{"compound": "GeSiCSn", "space_group": "P3m1", "method": "DFT-r2SCAN", "remark": "doubtful: it includes the strain energy of another functional's geometry", "formation enthalpy [eV/atom]": 0.49}
{"compound": "LiPSe2", "space_group": "Cc", "method": "WC", "formation enthalpy [eV/atom]": -0.56}
{"compound": "1T-SnSSe", "method": "PET-MAD-S 1.6+D3(BJ) (machine-learned potential)", "formation enthalpy [eV/atom]": -0.50}
{"compound": "MgAs2O5", "space_group": "Cmcm, No. 63", "method": "PW91", "formation enthalpy [eV/atom]": -1.31}
{"compound": "Co3NiRu", "space_group": "I4mm, No. 107", "method": "PET-OMat-S (machine-learned potential)", "formation enthalpy [eV/atom]": 0.19}
{"compound": "InGaAsSb", "space_group": "I-4m2", "method": "DFT-PBE", "formation enthalpy [eV/atom]": -0.17}
{"compound": "Na2ScCoF7", "space_group": "C2/m", "method": "PBE+U", "formation enthalpy [eV/atom]": -3.31}
{"compound": "LiTiPO5", "space_group": "Pnma", "method": "DFT (LDA)", "formation enthalpy [eV/atom]": -2.95}
{"compound": "Cd3CuO4", "space_group": "C2/m", "method": "DFT-r2SCAN", "remark": "doubtful: it includes the strain energy of another functional's geometry", "formation enthalpy [eV/atom]": -1.01}
{"compound": "ordered ScTa0.5Nb0.5N2", "space_group": "P-6m2, No. 187", "system": "P-6m2-ordered, unlike-pair fraction 20%", "method": "DFT-PBE", "formation enthalpy [eV/atom]": -1.48}
{"compound": "Mn4Ho3Ge6", "space_group": "I4/mmm, No. 139", "method": "DFT-PBE", "formation enthalpy [eV/atom]": -0.46}
{"compound": "MoReSe4", "system": "sheet", "method": "SevenNet-0 (machine-learned potential)", "formation enthalpy [eV/atom]": -0.51}